Compound & Symmetry & Theory & Result & measured \\
\hline
monoclinic Bi3YS6 & P21/m, monoclinic & r2SCAN+rVV10 & electron density of states mass 0.73 m_e; effective density of conduction states at 300 K 1.6e+19 per cm³; distance to the next conduction band 0.45 eV; hole mass 1.1 m_e; hole density of states mass 1.2 m_e; effective density of valence states at 300 K 3.4e+19 per cm³ & - \\
monoclinic AlBaSbSe4 & P21/m, monoclinic & r2SCAN+rVV10 & electron density of states mass 2.3 m_e; effective density of conduction states at 300 K 8.6e+19 per cm³; distance to the next conduction band 0.16 eV; hole mass 1.2 m_e; hole density of states mass 1.6 m_e; effective density of valence states at 300 K 4.9e+19 per cm³ & - \\
orthorhombic CdLi2SiO4 & Pmn21, orthorhombic & r²SCAN & electron density of states mass 0.43 m_e; effective density of conduction states at 300 K 7.2e+18 per cm³; distance to the next conduction band 2.20 eV; hole mass 2.6 m_e; hole density of states mass 6.8 m_e; effective density of valence states at 300 K 4.4e+20 per cm³ & - \\
keatite SiO2 & - & r²SCAN & electron density of states mass 0.53 m_e; effective density of conduction states at 300 K 9.7e+18 per cm³; distance to the next conduction band 1.91 eV; hole mass 6.9 m_e; hole density of states mass 17 m_e; effective density of valence states at 300 K 1.8e+21 per cm³ & - \\
tetragonal TlFr4Br5 & I4, tetragonal & r2SCAN+rVV10 & electron density of states mass 3.8 m_e; effective density of conduction states at 300 K 1.8e+20 per cm³; distance to the next conduction band 0.53 eV; hole mass 3.1 m_e; hole density of states mass 7.4 m_e; effective density of valence states at 300 K 5.1e+20 per cm³ & - \\
C2H3CuO2 & P21/m & r2SCAN+rVV10 & electron density of states mass 1.2 m_e; effective density of conduction states at 300 K 3.2e+19 per cm³; distance to the next conduction band 0.69 eV; hole mass 4.8 m_e; hole density of states mass 16 m_e; effective density of valence states at 300 K 1.6e+21 per cm³ & - \\
Rb2NpO3 & Cmc21 & r²SCAN & electron density of states mass 15 m_e; effective density of conduction states at 300 K 1.4e+21 per cm³; distance to the next conduction band of its spin 0.00 eV; distance to the conduction bottom of the other spin 0.25 eV; hole mass 6.4 m_e; hole density of states mass 8.9 m_e & - \\
triclinic V2HfMgO6 & P1, triclinic & r2SCAN+U & electron density of states mass 16 m_e; effective density of conduction states at 300 K 1.7e+21 per cm³; distance to the next conduction band of its spin 0.19 eV; hole mass 16 m_e; hole density of states mass 20 m_e; effective density of valence states at 300 K 2.2e+21 per cm³ & - \\
monoclinic TiRbP2O7 & P21/c, monoclinic & r2SCAN+U & electron density of states mass 4.7 m_e; effective density of conduction states at 300 K 2.5e+20 per cm³; distance to the next conduction band of its spin 0.00 eV; distance to the conduction bottom of the other spin 0.67 eV; hole mass 25 m_e; hole density of states mass 9.6 m_e & - \\
monoclinic Pb2Cd3Se4O12I2 & P2/c, monoclinic & r²SCAN & electron density of states mass 0.54 m_e; effective density of conduction states at 300 K 1e+19 per cm³; distance to the next conduction band 0.32 eV; hole mass 4.1 m_e; hole density of states mass 5.5 m_e; effective density of valence states at 300 K 3.2e+20 per cm³ & - \\
monoclinic VMnTlF6 & C2, monoclinic & r2SCAN+U & electron density of states mass 12 m_e; effective density of conduction states at 300 K 1e+21 per cm³; distance to the next conduction band of its spin 1.70 eV; distance to the conduction bottom of the other spin 1.30 eV; hole mass 15 m_e; hole density of states mass 8.5 m_e & - \\
triclinic C16H15BrN2S2 & P-1, triclinic & r2SCAN+rVV10 & electron density of states mass 4.3 m_e; effective density of conduction states at 300 K 2.3e+20 per cm³; distance to the next conduction band 0.06 eV; hole mass 4.1 m_e; hole density of states mass 4.3 m_e; effective density of valence states at 300 K 2.3e+20 per cm³ & - \\
monoclinic HgRb2CsF6 & P21/c, monoclinic & r²SCAN & electron density of states mass 24 m_e; effective density of conduction states at 300 K 2.9e+21 per cm³; distance to the next conduction band of its spin 0.00 eV; hole mass 31 m_e; hole density of states mass 12 m_e; effective density of valence states at 300 K 1.1e+21 per cm³ & - \\
aluminate sodalite Al6Cd4O12Te & - & r²SCAN & electron density of states mass 0.35 m_e; effective density of conduction states at 300 K 5.2e+18 per cm³; distance to the next conduction band 2.35 eV; hole mass 12 m_e; hole density of states mass 27 m_e; effective density of valence states at 300 K 3.5e+21 per cm³ & - \\
Rb2KAuO2 & Pnnm & r2SCAN+rVV10 & electron density of states mass 1.7 m_e; effective density of conduction states at 300 K 5.5e+19 per cm³; distance to the next conduction band 0.06 eV; hole mass 15 m_e; hole density of states mass 23 m_e; effective density of valence states at 300 K 2.8e+21 per cm³ & - \\
rhombohedral ReCoF6 & R-3, rhombohedral & r2SCAN+U & electron density of states mass 10 m_e; effective density of conduction states at 300 K 8.3e+20 per cm³; distance to the next conduction band of its spin 0.01 eV; distance to the conduction bottom of the other spin 0.28 eV; hole mass 14 m_e; hole density of states mass 18 m_e & - \\
triclinic C9H7ClN2 & P-1, triclinic & r2SCAN+rVV10 & electron density of states mass 10 m_e; effective density of conduction states at 300 K 8.1e+20 per cm³; distance to the next conduction band 0.12 eV; hole mass 3.9 m_e; hole density of states mass 10 m_e; effective density of valence states at 300 K 8.1e+20 per cm³ & - \\
tetragonal ZnNa2GeS4 & I-4, tetragonal & r²SCAN & electron density of states mass 0.37 m_e; effective density of conduction states at 300 K 5.6e+18 per cm³; distance to the next conduction band 1.12 eV; hole mass 0.92 m_e; hole density of states mass 0.90 m_e; effective density of valence states at 300 K 2.1e+19 per cm³ & - \\
BiInV2O8 & P-3m1 & r²SCAN & electron density of states mass 6.8 m_e; effective density of conduction states at 300 K 4.5e+20 per cm³; distance to the next conduction band 0.00 eV; hole mass 2.4 m_e; hole density of states mass 4.9 m_e; effective density of valence states at 300 K 2.7e+20 per cm³ & - \\
hexagonal Mo2Cs3O6F3 & P63/mmc, hexagonal & r²SCAN & electron density of states mass 19 m_e; effective density of conduction states at 300 K 2e+21 per cm³; distance to the next conduction band 0.00 eV; hole mass 8.8 m_e; hole density of states mass 6.8 m_e; effective density of valence states at 300 K 4.5e+20 per cm³ & - \\
RbNaIn2Br8 & I-4m2 & r2SCAN+rVV10 & electron density of states mass 0.43 m_e; effective density of conduction states at 300 K 7e+18 per cm³; distance to the next conduction band 0.96 eV; hole mass 5.1 m_e; hole density of states mass 13 m_e; effective density of valence states at 300 K 1.2e+21 per cm³ & - \\
NaNpO2(OH)2 & P212121 & r²SCAN & electron density of states mass 14 m_e; effective density of conduction states at 300 K 1.3e+21 per cm³; distance to the next conduction band of its spin 0.00 eV; distance to the conduction bottom of the other spin 0.28 eV; hole mass 27 m_e; hole density of states mass 16 m_e & - \\
rock-salt GeTe & - & HSE06 with spin–orbit coupling & electron density of states mass 0.29 m_e; effective density of conduction states at 300 K 4e+18 per cm³; hole mass 0.038 m_e; hole density of states mass 0.16 m_e; effective density of valence states at 300 K 1.7e+18 per cm³ & GeTe (R3m): hole mass = 0.3 m_e (2e+20 carriers per cm³, density-of-states) \\
rhombohedral VKFr2F6 & R-3m, rhombohedral & r2SCAN+U & electron density of states mass 21 m_e; effective density of conduction states at 300 K 2.4e+21 per cm³; distance to the next conduction band of its spin 2.11 eV; distance to the conduction bottom of the other spin 1.23 eV; hole density of states mass 30 m_e; effective density of valence states at 300 K 4.1e+21 per cm³ & - \\
triclinic V4O3F9 & P1, triclinic & r2SCAN+U & electron density of states mass 13 m_e; effective density of conduction states at 300 K 1.2e+21 per cm³; distance to the next conduction band of its spin 0.01 eV; distance to the conduction bottom of the other spin 0.75 eV; hole mass 4.9 m_e; hole density of states mass 7.9 m_e & - \\
Yb2Te5O13 & P-1 & r2SCAN+rVV10 & electron density of states mass 23 m_e; effective density of conduction states at 300 K 2.8e+21 per cm³; distance to the next conduction band of its spin 0.32 eV; hole mass 3.9 m_e; hole mass within layers 5.0 m_e; hole density of states mass 4.8 m_e & - \\
orthorhombic Co3Rb2Se4 & Fmmm, orthorhombic & r2SCAN+rVV10 & electron density of states mass 3.3 m_e; effective density of conduction states at 300 K 1.5e+20 per cm³; distance to the next conduction band of its spin 0.18 eV; hole mass 7.1 m_e; hole density of states mass 10 m_e; effective density of valence states at 300 K 8.2e+20 per cm³ & - \\
Rb2GdTbTe4 & P-3m1 & r2SCAN+rVV10 & electron density of states mass 1.1 m_e; effective density of conduction states at 300 K 2.8e+19 per cm³; distance to the next conduction band of its spin 0.01 eV; hole mass 0.64 m_e; hole density of states mass 1.7 m_e; effective density of valence states at 300 K 5.7e+19 per cm³ & - \\
SrGa2Te4 & I422 & r2SCAN+rVV10 & electron density of states mass 0.22 m_e; effective density of conduction states at 300 K 2.5e+18 per cm³; distance to the next conduction band 2.36 eV; hole mass 0.40 m_e; hole density of states mass 0.66 m_e; effective density of valence states at 300 K 1.3e+19 per cm³ & - \\
tetragonal PdCs2BrCl5 & I4mm, tetragonal & r2SCAN+rVV10 & electron density of states mass 1.0 m_e; effective density of conduction states at 300 K 2.5e+19 per cm³; distance to the next conduction band 0.62 eV; hole mass 2.0 m_e; hole density of states mass 4.3 m_e; effective density of valence states at 300 K 2.2e+20 per cm³ & - \\
tetragonal GaBa2O3F & P4/nmm, tetragonal & r²SCAN & electron density of states mass 0.60 m_e; effective density of conduction states at 300 K 1.2e+19 per cm³; distance to the next conduction band 0.12 eV; hole mass 1.7 m_e; hole density of states mass 3.5 m_e; effective density of valence states at 300 K 1.6e+20 per cm³ & - \\
C2H6ClCuN7 & P21/c & r2SCAN+rVV10 & electron density of states mass 12 m_e; effective density of conduction states at 300 K 1.1e+21 per cm³; distance to the next conduction band of its spin 0.00 eV; hole mass 23 m_e; hole density of states mass 8.5 m_e; effective density of valence states at 300 K 6.2e+20 per cm³ & - \\